{"formula": "Pt2AgIn", "sg": "#123", "xc": "r²SCAN", "average Bader charge of Pt [e]": -0.56, "average Bader charge of Ag [e]": 0.14, "average Bader charge of In [e]": 0.99}